Calculated properties

formula, system, theory, remark, position of the slab's lowest empty electronic level after the step and loss of any gaseous product (vacuum level set to zero) [eV]
amorphous SiO2 with a surface F coverage of 4.1 nm⁻², "etch step (*O)3SiF + HF(g) + HF(g) → (*O)2SiF2 + *OH + HF(g) (HF breaking the Si-O back bond, with a second HF as the proton's relay), Si site, starting coordination 1 F (1.56 Å) + 3 O (1.61, 1.62, 1.64 Å), rupture of the 1.64 Å bond, lateral cell area 1.45 nm²", r2SCAN+rVV10, "one edge is a state of the slab's back; one patch of a glass that a learned potential made; one site of one small amorphous model; the surface is metastable, as it has a lower form", -2.40
H-Si(110) surface with each top Si atom singly terminated, "etch step (*Si)(*SiH)SiI2 → the surface without it + SiI2(g) (SiI2 leaving; once the site has reacted with 1 HI), simulation box with 1.25 nm² in-plane area", HSE06-D3(BJ)//r2SCAN+rVV10, "its k-points omit Γ, so the gap may be too wide", -3.27